Calculated properties

1. monoclinic ordered W₀.₅Mo₀.₅Al in Pm, #6: DFT (r2SCAN) ⟨d⟩ from the Al site to its 11 NNs 2.772 angstrom